We ran HSE06 on a Si vacancy near the interface of HfO2 on Si(001) (3.0 Å into the Si from interface 2, the lower (001) face of Si against HfO2, at a site bonded to 4 Si) (remark: one site in one model) and found that its integrated spin density in charge state +2 is 0.00 μB and its R_min(Si-Si) across the vacancy (charge +2) is 2.58 Å.
When the vapor-phase reaction between the acetylacetonato complex Ir(acac) and CH4 yielding IrH(acac)(CH3) (acac: acetylacetonate) is calculated with transition-state theory with Eckart tunneling on r²SCAN-D4//ωB97X-D3(BJ) (remark: the same calculation in ωB97M-V missed its lab check on rates; in ωB97M-V at 300 °C it's limited by collisions, so only an upper bound; overstated, as the saddle lies below the reactants; may be far slower at low pressure), the log₁₀ of the rate coefficient in cm³ molecule⁻¹ s⁻¹ at 100 °C in the high-pressure limit is -9.2, the log₁₀ of the rate coefficient in cm³ molecule⁻¹ s⁻¹ at 200 °C in the high-pressure limit is -9.2, the log₁₀ of the rate coefficient in cm³ molecule⁻¹ s⁻¹ at 300 °C in the high-pressure limit is -9.2 and the log₁₀ of the rate coefficient in cm³ molecule⁻¹ s⁻¹ at 400 °C in the high-pressure limit is -9.1.
When the Zn_Cu substitutional defect at the Σ5(310)[001] STGB in fcc Cu (1 Zn atom per 0.20 nm² of GB, loaded normal to the GB at 0 K, lateral dimensions fixed, 40-site bicrystal, minimum width 3.6 Å, GB spacing 12 Å, strain relative to the clean bicrystal length, tension positive) is calculated with r²SCAN, the normal stress σ at a strain of 0% is -0.6 GPa, the normal stress σ at a strain of 3% is 4.7 GPa, the normal stress σ at a strain of 6% is 8.8 GPa, the normal stress σ at a strain of 9% is 12.5 GPa, the normal stress σ at a strain of 12% is 15.4 GPa and the normal stress σ at a strain of 15% is 16.7 GPa.
We ran RPBE ΔSCF on r²SCAN+rVV10 geometries on a surface Pd atom (bonded to 9 Pd, and to O of the adsorbate; 0.1 Å above the adsorbate-free surface's top heavy atom) beside intact adsorbed EtOH on pristine Pd(111) (adsorption density 0.95 nm⁻²) and found that its Pd 3d5/2 core-level binding energy relative to E_F (calibrated against one experimental peak) is 334.92 eV and its Pd 3d5/2 relative binding energy (substrate line set to zero) is -0.16 eV.
When Al at the Σ9 symmetric tilt boundary with GB plane (114) and tilt axis [1-10] in bcc W (solute concentration at the boundary of 1 atom/0.85 nm²) is calculated with r²SCAN (remark: not checked against measurements), the energy change on moving the solute from a substitutional site in bulk W to the free-surface site where cleavage leaves it is -1.88 eV.
We ran r²SCAN on the point defect Sn_{Zn} in ZnTe (lowest-energy structure taken separately for each charge) (remark: not checked against measurements) and found that its defect relaxation volume for q = 0 is 28.9 Å^3, its slope of the defect formation energy versus biaxial strain in the (001) plane (tensile positive) for charge state 0 is -82 meV/% and its strain derivative of the defect formation energy under uniaxial tension along [110], charge state 0 is -41 meV/%.
When a top Al atom (originally bonded to 3 F and 3 O) carrying 2 NMe2 (the surface has 2 F fewer) on fluorinated α-Al2O3 (0001) surface with an F coverage of 10.2 nm⁻² (with surface reconstruction, 1.37 nm² surface cell) is calculated with r²SCAN+rVV10 (remark: the surface has many rebuilt forms, and lower ones may exist), the outward displacement Δz of the aluminum atom is 0.16 Å.
We ran ωB97M-V/SMD//B3LYP-D4 on the first intermediate in the aqueous cleavage of the Si-O bond of Si(OH)3-OSi(CH3)3 (a cluster model of a silylated oxide or low-k film) by HF with H3O⁺ (3 further explicit waters, etchant at 1 mol/L, its parts already together, associative path; at this point: adduct) and found that its Wiberg bond index of the Si–O bond to the leaving group is 0.66, its IAO atomic charge at the Si centre is 1.93 e, its IAO charge on the leaving O is -0.98 e and its Wiberg bond index of the newly formed Si–F bond is 0.53.
We ran PBEsol on r²SCAN geometries on the point defect Ge_{Ta} in Ta4N3 [I4/mmm] (vacancy-ordered rock-salt structure, lowest-energy inequivalent site) (remark: not checked against measurements) and found that its defect formation energy of dissolved Ge, chemical potentials fixed by bulk Ge and bulk Ta is 2.57 eV.
We ran BEEF-vdW on rev-vdW-DF2 geometries on an ordered monolayer of the carboxylic acid C5H10O2 (R-COOH → RCOO* + ½ H2, R = butyl) on bare WC(0001), ending in W (3.9 molecules per nm², 2 per cell) (remark: not checked against measurements; a carboxylate has bent over, and binds through its carbon too) and found that its reaction energy per molecule relative to the uncoated surface and gas-phase molecules (negative = favorable) is -1.68 eV.
We ran rev-vdW-DF2 on the band of the Ge-H stretch of GeH bonded to three Ge (2 modes per cell) beside the reacting site before the step B2H6(g) → BH3* + BH3(g) (at two bonded surface atoms (bare Ge and bare Ge)) on otherwise H-covered Ge(110) (1.4 nm² cell) and found that its average interatomic distance in the bonds that stretch is 1.563 Å.
When a random distribution of V on the Ti sublattice of TiSi2 [Fddd] (mean over directions with stationary atoms, defect-to-lattice-site ratio 11.9:100, or 36% of the titanium positions) is calculated with r²SCAN + Kubo-Greenwood on PBEsol geometries (remark: the extrapolation to zero broadening is over 20% unsure), the residual resistivity ρ_0 is 39.1 micro-ohm cm and the residual resistivity per unit defect concentration is 3.3 μΩ cm per % of sites.
We ran RPBE on copper substituted for silicon at the (103)[010] symmetrical tilt grain boundary in C11b-structured WSi2 (solute concentration at the boundary of 1 atom/1.00 nm²) (remark: not checked against measurements) and found that its Rice-Wang change in work of separation per solute atom, solute left in its as-cleaved position (negative if embrittling) is 0.79 eV.
When the AlH3I* → AlH2I* + H* step on the (101) face of Al/Cu-terminated θ-CuAl2 is calculated with rev-vdW-DF2 (remark: this method missed its lab check; no saddle was found on the path), the ΔE_max of the proposed path vs. adsorbed reactant is 0.11 eV.
When the reaction NH3(g) → N(surface) + 3/2 H2(g) on N/Si(100), coverage 13.5 N nm⁻², adsorbed on the clean p(2×2) buckled-dimer reconstruction (1.18 nm² supercell) is calculated with HSE06//r²SCAN+rVV10 (remark: r2SCAN+rVV10 missed its lab check on metals; a rebuilt layer, which a real surface needn't reach), the average reaction energy from zero to this coverage is -0.38 eV.
When an extra Ca atom in hydrogenated amorphous silicon, with 10% H (mean over cells' lowest sites) is calculated with HSE06 on r²SCAN geometries (remark: not checked against measurements; a learned potential made the glass), the charge-state transition level (2+/0) referenced to the VBM is 0.70 eV.
When AlF on Rh(100) (supercell area of 1.16 nm²) is calculated with rev-vdW-DF2, the work function of the adsorbate-covered surface at 12.0 per nm² is 5.80 eV, the average QTAIM (Bader) charge per adsorbate at 12.0 nm⁻² is 1.24 e, the work function of the adsorbate-covered surface at 13.8 per nm² is 5.50 eV and the average QTAIM (Bader) charge per adsorbate at 13.8 nm⁻² is 1.24 e.
We ran RPBE on boundary diffusion of the substitutional-Zn/Al-site-vacancy pair along the Σ3 (111) symmetric tilt boundary with [1-10] tilt axis in CsCl-type IrAl (remark: not checked against measurements) and found that its energy of the defect at the boundary minus that of the same defect in bulk IrAl is 1.72 eV.
When O_i near the m-HfO2(001)/a-SiO2 interface (0.3 Å into the monoclinic HfO2 from interface 2, bonded to 2 O at charge +2, bonded to 2 Hf + 1 Si at charge -2) is calculated with HISS (remark: one site in one model; the same calculation in HSE06 missed its lab check), the E_t − E_V (0/-2, m-HfO2) is 3.11 eV.
When the reaction RuCp2* → Ru(Cp)* + (Cp)* on Ru(10-15) precovered with 8.9 NH per nm² (supercell area of 1.69 nm²) is calculated with r²SCAN+rVV10//rev-vdW-DF2 (remark: the same calculation in rev-vdW-DF2 missed its lab check on clean surfaces' barriers; it binds differently on the clean surface), the transition-state energy relative to that on the clean surface, both referenced to the gas phase is 4.06 eV.
When amorphous-phase Ru45W30N25 (melt-quenched, static structure) is calculated with LDA + Kubo-Greenwood on PBEsol geometries (remark: the same calculation in r2SCAN missed its lab check on glasses; a learned potential made the glass), the residual resistivity ρ_0 is 155 micro-ohm cm.
We ran PBEsol ΔSCF on r²SCAN+rVV10 geometries on a Cl atom (in BCl2; bonded to B) of the adsorbed product of the step BCl3 → BCl2* + Cl* on pristine Al(111) (adsorption density 0.91 nm⁻²) (remark: its lab check passed, but had no case like this; the product may have lower forms) and found that its Cl 2p3/2 core-level binding energy relative to E_F (calibrated against one experimental peak) is 199.01 eV.
When a Ga atom (bonded to 4 O; to 5 O without the defect; 2.36 Å from the defect) at an O vacancy holding two H (charge 0; as two H on metals; the missing O was bonded to 1 In and 2 Ga; nearest metals Ga at 2.0 Å, In at 2.0 Å, Ga at 2.4 Å, Ga at 3.0 Å and Ga at 3.2 Å) in amorphous In-Ga oxide (In:Ga = 1:5) is calculated with r²SCAN (remark: not checked against measurements; a learned potential made the glass; with the core hole its sign may differ), the ΔE_B(Ga 1s, initial state) with respect to the pristine-film Ga average is 0.80 eV and the Ga 1s binding energy shift in the initial-state approximation, relative to the same atom without the defect is 0.69 eV.
When the band of the O-C stretch of CH3 bonded to O (mixed with the bend of OH bonded to Hf and Si; the lower in wavenumber of 2 such; one mode per cell) at the reacting site after the step O-Hf(OMe)3* + H2S → O-Hf(OMe)2(SH)* + MeOH (earlier: Hf(OMe)4 monomer binds at O-H and loses OMe as MeOH) on (101) surface of α-cristobalite SiO2 with 4.9 Q³ silanols/nm² (1.6 nm² surface cell) is calculated with rev-vdW-DF2 (remark: not checked against measurements; the product may have lower forms), the infrared intensity per cell for polarization perpendicular to the surface is 21 km/mol.
When Hf_{Y}-O_{i} in cubic Y2O3 (charge 0, spin 1/2, on the Y site with 6 O at a mean 2.28 Å, about C1 symmetry, nucleus: Hf with 7 O at 2.11 to 2.23 Å, part of the defect, 2.11 Å from the atom with the most spin) is calculated with HSE06 (remark: this charge is never the stable one; the isotropic part lacks core polarization), the A_iso(¹⁷⁷Hf) is -25.8 MHz and the axial part (A∥ − A_iso)/2 of the ¹⁷⁷Hf hyperfine tensor is -0.81 MHz.
When a bilayer of MoSiGeN4 (N-Si-N-Mo-N-Ge-N from the bottom) midway between AbBcBbA BaAcAaB and AbBcBbA CbBaBbC stacking (site order: bottom to top, uppercase = anion) is calculated with LDA (remark: not checked against measurements), the ΔE vs. AbBcBbA BaAcAaB stacking is 35.82 meV per unit cell, the distance from the top atomic plane of the lower layer to the bottom atomic plane of the upper layer is 3.037 Å and the potential step (top vacuum minus bottom vacuum) is -1048.7 mV.
When CaO [Fm-3m] (under uniaxial tension along [100], all other stress components relaxed) is calculated with r²SCAN, the E (small strain) is 206 GPa.
We ran RPBE//rev-vdW-DF2 on Co(acac)2 adsorbed on Al/Co-terminated CoAl(110) precovered with 5.0 CH3 per nm² (1.6 nm² cell, acac: acetylacetonate) (remark: the same calculation in rev-vdW-DF2 missed its lab check on clean surfaces; the program warned about an electronic state; it binds differently on the clean surface) and found that its E_ads − E_ads(clean surface), positive if weaker is 0.20 eV.
We ran HSE06 on the point defect Pd_{Zr} in monoclinic ZrO2 (overall spin moment 1 μB when the defect charge is -1, 0 μB when it is -2, metastable arrangement when it is -2) and found that its charge-state transition level (−/2−) referenced to the VBM is 3.16 eV and its charge-state transition level (−/2−) under the CBM is 2.13 eV.
We ran RPBE on diffusion of the interstitial F in bulk CsCl-type RhAl (remark: not checked against measurements) and found that its E_m is 0.54 eV.
When substitutional In on the Al site at a perfect basal ⟨a⟩ screw dislocation in AlN [P6_3mc] (Burgers vector 1/3⟨11-20⟩, line along ⟨11-20⟩, core structure: shuffle set, in the middle of a six-membered ring, one defect per 12.4 Å of line) is calculated with r²SCAN, the distance between In and its closest neighboring atom at the core, charge 0 is 2.13 Å, the Loewdin partial charge of the indium atom at the dislocation core, for overall defect charge 0 is 1.01 e, the distance from the dislocation core center to the most stable site, q = 0 is 1.3 Å and the excess Voronoi volume, in the undecorated dislocation core, of the lowest-energy site for defect charge 0 is 3.4 %.
We ran DD-PBE0 on HSE06 geometries on Si_{C}-Ti_{Si} in 4H-SiC (4H polytype, charge -1, spin 1/2, on the quasi-cubic site of C and the quasi-cubic site of Si, about Cs symmetry, nucleus: Si with 3 C at 1.88 to 1.89 Å and 1 Si at 2.17 Å, 3.82 Å from the atom with the most spin, mean of 2 alike) (remark: the isotropic part lacks core polarization) and found that its ²⁹Si isotropic hyperfine coupling constant is -20.6 MHz and its ²⁹Si anisotropic hyperfine parameter b (with A∥ = a + 2b) is -0.98 MHz.